Simulation summary

CuF2, free-standing 2D crystal; HSEsol; net moment 0.33 μB per atom